First-principles data

Formula	Symmetry	Case	Method	Result
ScMoF6	Fm-3m	-	HSE06 hybrid DFT	computed band-gap energy 3.93 eV
ScTa2Os5B2	P4/mbm	plane: (0 0 1), along: 1 0 0	r2SCAN meta-GGA	ideal shear strength on the (001) plane along the a axis 27.4 GPa; shear strain γ at the maximum of the stress–strain curve 22 %
Na4CdO3	I-4m2	-	HSE06 hybrid DFT	computed band-gap energy 2.57 eV
BaHfSe3	Pnma	-	r2SCANh	computed minimum vertical gap between the valence and conduction bands 1.73 eV; computed SOC-corrected band gap 1.52 eV; calculated density 6.57 g/cc; E_hull (compound itself excluded from the hull) 30 meV atom⁻¹